We ran rev-vdW-DF2 on Hf2CSi (Imm2) (remark: doubtful: it includes the strain energy of another functional's geometry) and found that its formation energy per atom is -0.3 eV atom⁻¹.
We ran SevenNet-0 (machine-learned potential) on ordered TaW0.5Mo0.5 (Immm, #71) and found that its formation energy per atom is -0.2 eV atom⁻¹.
When SnPtSe4 (C2/m, #12) is calculated with rSCAN (remark: doubtful: it includes the strain energy of another functional's geometry), the formation energy per atom is -0.4 eV atom⁻¹.
When Pd3PtGe2Si2 (Pm, #6) is calculated with PET-MAD-S 1.6 (machine-learned potential), the formation energy per atom is -0.5 eV atom⁻¹.
When MgHfN2 (I-42d, #122) is calculated with PBE, the formation energy per atom is -1.3 eV atom⁻¹.
We ran PBE on Li2PdO2 (Immm, #71) and found that its formation energy per atom is -1.4 eV atom⁻¹.
When BaSrZrTiO6 (Pmm2) is calculated with MACE-MPA-0+D3(BJ) (machine-learned potential), the formation energy per atom is -3.4 eV atom⁻¹.
We ran PBE on Cd12Se9TeS2 (Cm, #8) and found that its formation energy per atom is -0.6 eV atom⁻¹.